LAK on r2SCAN geometries run on amorphous InGaZnO4, In atom (neighbours O at 2.15, 2.15, 2.28, 2.28 and 2.43 Å; nearest metal Zn at 2.98 Å; 1.89 Å from the defect) with the most spin in its sphere at an O vacancy (charge +1; the missing O was bonded to 1 In, 1 Ga and 1 Zn; nearest metals In at 1.9 Å, Zn at 2.1 Å, Ga at 2.3 Å, In at 3.0 Å and In at 3.4 Å) (remark: not checked against measurements; a learned potential made the glass; it may ionize in a larger cell; the isotropic part lacks core polarization; this form is never the stable one in HSE06) finished: A_iso(¹¹⁵In) = 3415 MHz, ¹¹⁵In HFCC (smallest-magnitude principal component) = 3360 MHz, ¹¹⁵In hyperfine interaction along the principal axis of second-strongest coupling = 3365 MHz, principal ¹¹⁵In hyperfine coupling constant of greatest magnitude = 3522 MHz
PBEsol ΔSCF on r2SCAN geometries run on α-aluminum oxide, Pb dopant on an Al site (Pb(Al)), charge -1, atom: Al with 6 O at 1.90 to 1.92 Å, 3.0 Å from the defect (remark: such values missed their lab check, which had only other elements) finished: Al 2p core-level shift relative to the perfect crystal = -0.61 eV
RPBE ΔSCF on r2SCAN+rVV10 geometries run on 0.25 ML O(hcp)/Ru(0001)-(2×2), Cl atom (in ClGa; bonded to Ga) of reacted GaCl3 (split into ClGa (on Ru) and 2 × Cl (on Ru)), coverage 0.99 per nm² (remark: its lab check passed, but had no case like this; other products may be lower) finished: Cl 2p3/2 BE (vs. EF, one-point calibration to experiment) = 198.53 eV
ωB97M-V//r2SCAN+rVV10 run on OH-terminated α-quartz SiO2(0001) (9.7 geminal silanols/nm²), etch step (*O)2Si(OH)2 + FNO(g) → (*O)2SiF(OH) + OH(NO)(g) (FNO replacing OH), 1.44 nm² cell (remark: r2SCAN+rVV10 missed its lab check on barriers; a lower path may exist) finished: ΔE‡ relative to the adsorbed state = 0.71 eV, energy of the transition state relative to the isolated reactants = 0.43 eV, energy barrier of the back reaction from the adsorbed products = 1.01 eV, highest overall barrier between any state and a later state, with the desorption step counted = 0.71 eV
HSE06 on r2SCAN+rVV10 geometries run on Ca/O co-substituted wurtzite Al0.67Sc0.33N (8.33% of cation sites Ca, 8.33% of anion sites O), stress-free, one quasi-random Al28Sc16Ca4N44O4 cell, lowest unconstrained path found for polarization reversal in 48 formula units (remark: not checked against measurements) finished: activation barrier for ferroelectric switching = 61.1 meV per formula unit
LDA run on o-HfO2 (Pca2₁, polar), (101) film at -1% biaxial strain (remark: not checked against measurements) finished: lattice constant a = 5.182 Å, b-axis length = 4.928 Å, c-axis lattice parameter = 4.992 Å